Calculated properties

gaseous Nb(vinyl)F4 (name: tetrafluoro(vinyl)niobium) was studied in ωB97X-D3(BJ), where its zero-point energy equals 1.403 eV. Within ωB97X-D3(BJ), gaseous SiF(NH3)⁻ (triplet, in loosely held pieces, anion of: amminefluorosilicon) is found to have a zero-point energy of 1.024 eV, a lowest harmonic frequency of 49 1/cm and a maximum harmonic vibrational wavenumber of 3596 1/cm. Within ωB97X-D3(BJ), gaseous TiOF2 (name: difluorooxotitanium) is found to have a zero-point energy of 0.194 eV. gaseous Ir(acac)(C2H4)⁺ (doublet, cation of: (acetylacetonato)(ethylene)iridium) was studied in ωB97X-D3(BJ), where its zero-point energy equals 4.604 eV. Within ωB97X-D3(BJ), gaseous LuI2⁺ (singlet, cation of: lutetium diiodide) is found to have a zero-point energy of 0.031 eV. gaseous MoCp2H2⁻ (doublet, anion of: bis(cyclopentadienyl)dihydridomolybdenum) was studied in ωB97X-D3(BJ) (remark: the ion is at best metastable), where its zero-point energy equals 4.926 eV. gaseous PbMe⁺ (singlet, cation of: methyllead) was studied in ωB97X-D3(BJ), where its zero-point energy equals 0.936 eV, its lowest harmonic frequency equals 515 1/cm and its maximum harmonic vibrational wavenumber equals 3144 1/cm. gaseous GaMe(nPr)⁺ (singlet, cation of: methyl(propyl)gallium) was studied in ωB97X-D3(BJ), where its zero-point energy equals 3.543 eV. Within ωB97X-D3(BJ), gaseous SnHBr2⁺ (singlet, cation of: dibromohydridotin) is found to have a zero-point energy of 0.230 eV. gaseous Sn(NMe2)3⁺ (singlet, cation of: tris(dimethylamido)tin) was studied in ωB97X-D3(BJ), where its zero-point energy equals 6.762 eV. gaseous TeEtF⁺ (doublet, cation of: ethylfluorotellurium) was studied in ωB97X-D3(BJ), where its zero-point energy equals 1.838 eV. gaseous Pd(CO)3 (name: tricarbonylpalladium) was studied in ωB97X-D3(BJ), where its zero-point energy equals 0.596 eV, its lowest harmonic frequency equals 46 1/cm and its maximum harmonic vibrational wavenumber equals 2219 1/cm. gaseous MgCl(OEt)⁺ (doublet, cation of: chloro(ethoxo)magnesium) was studied in ωB97X-D3(BJ), where its zero-point energy equals 1.833 eV. Within ωB97X-D3(BJ), gaseous Sn(allyl)⁻ (triplet, rearranged, anion of: (allyl)tin) is found to have a zero-point energy of 1.864 eV. Within ωB97X-D3(BJ), gaseous SiMe(CF3)⁻ (doublet, anion of: methyl(trifluoromethyl)silicon) is found to have a zero-point energy of 1.339 eV. gaseous Si(CH2Ph)Cl3 (name: (benzyl)trichlorosilane) was studied in ωB97X-D3(BJ), where its zero-point energy equals 3.433 eV. gaseous IrO2Br⁻ (doublet, anion of: bromodioxoiridium) was studied in ωB97X-D3(BJ), where its zero-point energy equals 0.168 eV. gaseous SnCl(OMe)⁻ (doublet, anion of: chloro(methoxo)tin) was studied in ωB97X-D3(BJ), where its zero-point energy equals 1.129 eV, its lowest harmonic frequency equals 81 1/cm and its maximum harmonic vibrational wavenumber equals 3020 1/cm. Within ωB97X-D3(BJ), gaseous PdH(acac) (name: (acetylacetonato)hydridopalladium) is found to have a zero-point energy of 3.315 eV. gaseous NbO(OH) (name: hydroxooxoniobium) was studied in ωB97X-D3(BJ), where its zero-point energy equals 0.416 eV. gaseous AlMe(NH2) (name: amido(methyl)aluminium) was studied in ωB97X-D3(BJ), where its zero-point energy equals 1.651 eV, its lowest harmonic frequency equals 36 1/cm and its maximum harmonic vibrational wavenumber equals 3689 1/cm. gaseous Ag(dmae)⁺ (doublet, cation of: (2-dimethylaminoethoxo)silver) was studied in ωB97X-D3(BJ), where its zero-point energy equals 3.902 eV. Within ωB97X-D3(BJ), gaseous MoCp2(NH2)⁻ (singlet, anion of: amidobis(cyclopentadienyl)molybdenum) is found to have a zero-point energy of 5.254 eV. Within ωB97X-D3(BJ), gaseous Te(CF3)2 (name: bis(trifluoromethyl)tellurium) is found to have a zero-point energy of 0.765 eV.